When the As–Ga antisite pair in Ga4As3N [P-43m] (charge: 0) is calculated with DFT-r2SCAN, the energy to exchange two nearby atoms is 2.47 eV.
When the Al–Fe antisite pair in Fe3Al intermetallic [Fm-3m] (charge: 0) is calculated with DFT-r2SCAN, the energy to exchange two nearby atoms is -0.26 eV.
We ran r2SCAN+rVV10 on the In–Se antisite pair in β-InSe (charge: 0) (remark: ends as another defect, in which an exchanged atom lies far from the site that it was given) and found that its energy to exchange two nearby atoms is 4.80 eV.
We ran DFT-r2SCAN on the Ag–Mo antisite pair in AgMo6S8 (silver molybdenum sulfide) [R-3] (charge: 0) (remark: ends as another defect, in which an exchanged atom lies far from the site that it was given) and found that its energy to exchange two nearby atoms is 3.02 eV.
We ran DFT-r2SCAN on the Co–Si antisite pair in ErCoSi2 (erbium cobalt silicide) [Cmcm] (charge: 0) and found that its energy to exchange two nearby atoms is 0.67 eV.
When O and Te on each other's sites in alpha-TeO2 [P41212] (charge: 0) is calculated with DFT-r2SCAN, the energy to exchange two nearby atoms is 6.19 eV.
We ran DFT-r2SCAN on the Cu–Y antisite pair in Y2Cu2O5 (yttrium copper oxide) [Pnma] (charge: 0) (remark: ends as another defect, in which an exchanged atom lies far from the site that it was given) and found that its energy to exchange two nearby atoms is 3.00 eV.
When the Cd–Hg antisite pair in HgCd4Se5 (mercury cadmium selenide) [R3m] (charge: 0) is calculated with r2SCAN+rVV10, the energy to exchange two nearby atoms is 0.01 eV.
When the Cr–Y antisite pair in Y2Cr2C3 (yttrium chromium carbide) [C2/m] (charge: 0) is calculated with DFT-r2SCAN, the energy to exchange two nearby atoms is 3.76 eV.
When the Al–Y antisite pair in Y4Al2O9 (yttrium aluminum oxide) [P21/c] (charge: 0) is calculated with DFT-r2SCAN, the energy to exchange two nearby atoms is 2.90 eV.
When the Cu–Sn antisite pair in CaCuSn intermetallic [Imm2] (charge: 0) is calculated with DFT-r2SCAN, the energy to exchange two nearby atoms is 1.18 eV.
When the Al–Si antisite pair in 1H-CaAlSi (charge: 0) is calculated with DFT-r2SCAN, the energy to exchange two nearby atoms is 0.53 eV.
When the Al–Sn antisite pair in Ba5Al5Sn intermetallic [P-6m2] (charge: 0) is calculated with DFT-r2SCAN, the energy to exchange two nearby atoms is 1.10 eV.
We ran DFT-r2SCAN on the Co–Nb antisite pair in CoNb3S6 (cobalt niobium sulfide) [P6322] (charge: 0) and found that its energy to exchange two nearby atoms is 2.11 eV.
When the Ba–Pt antisite pair in Ba2Pt intermetallic [R-3m] (charge: 0) is calculated with r2SCAN+rVV10, the energy to exchange two nearby atoms is 4.87 eV.
When the Bi–Sc antisite pair in BiScO3 (bismuth scandium oxide) [C2/c] (charge: 0) is calculated with DFT-r2SCAN, the energy to exchange two nearby atoms is 1.90 eV.
We ran r2SCAN+U on the Co–O antisite pair in cubic Co3O4 (charge: 0) (remark: ends as another defect, in which an exchanged atom lies far from the site that it was given) and found that its energy to exchange two nearby atoms is 12.25 eV.
When the C–S antisite pair in Y4CS [P2/m] (charge: 0) is calculated with DFT-r2SCAN, the energy to exchange two nearby atoms is 0.29 eV.
We ran DFT-r2SCAN on the Fe–P antisite pair in allabogdanite (Fe2P) [Pnma] (charge: 0) and found that its energy to exchange two nearby atoms is 4.40 eV.
When the Fe–W antisite pair in Ba2FeWO6 (barium iron tungsten oxide) [Immm] (charge: 0) is calculated with r2SCAN+U, the energy to exchange two nearby atoms is 1.84 eV.
We ran DFT-r2SCAN on the Al–Mn antisite pair in tau-MnAl [P4/mmm] (charge: 0) and found that its energy to exchange two nearby atoms is 1.10 eV.
When the Au–Sn antisite pair in CeAuSn intermetallic [P63mc] (charge: 0) is calculated with DFT-r2SCAN, the energy to exchange two nearby atoms is 1.39 eV.
When the Cu–Sr antisite pair in SrCu2O4 (strontium copper oxide) [I41/a] (charge: 0) is calculated with DFT-r2SCAN, the energy to exchange two nearby atoms is 5.10 eV.
When the Ge–Zn antisite pair in BaZnGe (barium zinc germanide) [P63/mmc] (charge: 0) is calculated with DFT-r2SCAN, the energy to exchange two nearby atoms is 0.80 eV.
We ran r2SCAN+rVV10 on the Er–Pm antisite pair in Tl3Pm2ErTe6 (thallium promethium erbium telluride) [C2/m] (charge: 0) and found that its energy to exchange two nearby atoms is 0.00 eV.
We ran DFT-r2SCAN on the C–Hf antisite pair in rock-salt HfC [Fm-3m] (charge: 0) (remark: ends as another defect, in which an exchanged atom lies far from the site that it was given) and found that its energy to exchange two nearby atoms is 18.98 eV.
We ran DFT-r2SCAN on the Ba–Y antisite pair in BaYCuS3 (barium yttrium copper sulfide) [Cmcm] (charge: 0) and found that its energy to exchange two nearby atoms is 2.67 eV.
When Sr and Zn on each other's sites in SrZn2Sb2 [P-3m1] (charge: 0) is calculated with r2SCAN+rVV10 (remark: ends as another defect, in which an exchanged atom lies far from the site that it was given), the energy to exchange two nearby atoms is 2.63 eV.
When the Ca–Ta antisite pair in calciotantite (CaTa4O11) (charge: 0) is calculated with DFT-r2SCAN, the energy to exchange two nearby atoms is 3.82 eV.
When the Ca–Sn antisite pair in antiperovskite Ca3SnO (charge: 0) is calculated with DFT-r2SCAN (remark: ends as another defect, in which an exchanged atom lies far from the site that it was given), the energy to exchange two nearby atoms is 7.28 eV.
We ran DFT-r2SCAN on the Ba–Zn antisite pair in Ba2Zn2F9 (barium zinc fluoride) [Pnma] (charge: 0) (remark: ends as another defect, in which an exchanged atom lies far from the site that it was given) and found that its energy to exchange two nearby atoms is 1.95 eV.
When Ni and Sn on each other's sites in Ni3Sn4 [C2/m] (charge: 0) is calculated with DFT-r2SCAN, the energy to exchange two nearby atoms is 2.02 eV.